DFT results

r2SCAN-D4//ωB97X-D3(BJ) gives the formation of the IrO<sub>2</sub>⁺/F⁻ ion pair in electron collisions with free IrO<sub>2</sub>F molecules (remark: not checked against measurements) a minimum energy thermochemically required for the reaction at 0 K of 11.53 eV.

B2GP-PLYP-D3(BJ)//ωB97X-D3(BJ) gives the gas-phase dissociative electron attachment e⁻ + BH(OMe)2 → BH(OMe) + OCH3⁻ (remark: not checked against measurements) a minimum energy thermochemically required for the reaction at 0 K of 4.28 eV.

B2GP-PLYP-D3(BJ)//ωB97X-D3(BJ) gives the gas-phase ion-pair formation e⁻ + TaMe3 → TaMe2⁺ + CH3⁻ + e⁻ (remark: not checked against measurements; a ground state's spin is unsure) a minimum energy thermochemically required for the reaction at 0 K of 9.68 eV.

r2SCAN-D4//ωB97X-D3(BJ) predicts that the gas-phase dissociative ionization e⁻ + SnHBr3 → SnBr3 + H⁺ + 2 e⁻ (remark: not checked against measurements) has a minimum energy thermochemically required for the reaction at 0 K of 16.26 eV.

ωB97M-V//ωB97X-D3(BJ) predicts that the gas-phase dissociative ionization e⁻ + Ru(allyl)I(CO)2 → RuI(CO)2⁺ + allyl + 2 e⁻ (remark: not checked against measurements) has a minimum energy thermochemically required for the reaction at 0 K of 10.80 eV.

r2SCAN-D4//ωB97X-D3(BJ) predicts that the gas-phase dissociative electron attachment e⁻ + IrOI → IrI⁻ + O (remark: not checked against measurements; a ground state's spin is unsure) has a minimum energy thermochemically required for the reaction at 0 K of 3.24 eV.

ωB97M-V//ωB97X-D3(BJ) predicts that the gas-phase dissociative ionization e⁻ + Co(SiCl3) → Co⁺ + SiCl3 + 2 e⁻ (remark: not checked against measurements) has a minimum energy thermochemically required for the reaction at 0 K of 10.10 eV.

PBE0-D3(BJ)//ωB97X-D3(BJ) gives the gas-phase dissociative electron attachment e⁻ + AlF3(PMe3) → AlF3⁻ + PMe3 (remark: not checked against measurements) a minimum energy thermochemically required for the reaction at 0 K of 0.57 eV.

r2SCAN-D4//ωB97X-D3(BJ) predicts that the gas-phase dissociative ionization e⁻ + iPr-fmd → (CH3)2CHNCH + NiPr⁺ (rearranged) + 2 e⁻ (parent molecule: the neutral radical of the N,N'-diisopropylformamidinato ligand) (remark: not checked against measurements) has a minimum energy thermochemically required for the reaction at 0 K of 9.89 eV.

r2SCAN-D4//ωB97X-D3(BJ) gives the gas-phase dissociative electron attachment e⁻ + Ge(NHMe)(NEtMe) → Ge(NEtMe) + NHMe⁻ (remark: not checked against measurements) a minimum energy thermochemically required for the reaction at 0 K of 2.83 eV.

PBE0-D3(BJ)//ωB97X-D3(BJ) gives the gas-phase dissociative electron attachment e⁻ + Hf(NMe2)2(NEtMe) → Hf(NMe2)(NEtMe)⁻ + NMe2 (remark: not checked against measurements) a minimum energy thermochemically required for the reaction at 0 K of 3.70 eV.

r2SCAN-D4//ωB97X-D3(BJ) predicts that the gas-phase reaction e + WOCl → WO + Cl⁺ + 2e (remark: not checked against measurements; a ground state's spin is unsure) has a minimum energy thermochemically required for the reaction at 0 K of 18.00 eV.